DFT results

Compound, Space group, Method, Result
Ba5Sn2Sb (barium tin antimonide), I4/mcm, r2SCAN, Ba 5p electron count per atom (filled states) 6.0; barycentre of the filled part of the Ba 5p band referenced to the valence band edge Ev -14.30 eV; Sn 5s electron count per atom (filled states) 1.7; barycentre of the filled part of the Sn 5s band referenced to the valence band edge Ev -6.65 eV; Sn 5p electron count per atom (filled states) 4.0; barycentre of the filled part of the Sn 5p band referenced to the valence band edge Ev -1.25 eV
Sr2Al intermetallic, C2/m, r2SCAN, Al 3p electron count per atom (filled states) 3.1; occupied Al 3p band center relative to the Fermi level -1.51 eV